{"formula": "(11-20)-oriented Ag2Th surface", "sg": "#191", "case": "4.8 Å film", "xc": "r2SCAN", "surface energy [J m⁻²]": 1.26}
{"formula": "BSb", "sg": "F-43m", "case": "(110) surface, 3.7 Å film", "xc": "PET-MAD-S 1.6 (machine-learned potential)", "surface energy [J m⁻²]": 1.12}
{"formula": "(001)-oriented WGeSi surface", "sg": "#63", "case": "6.9 Å film", "xc": "PW91", "remark": "doubtful: it includes the strain energy of another functional's geometry", "surface energy [J m⁻²]": 1.81}
{"formula": "(001)-oriented B20 RuGe surface", "sg": "#198", "case": "4.8 Å film", "xc": "LAK", "remark": "doubtful: it includes the strain energy of another functional's geometry", "surface energy [J m⁻²]": 1.04}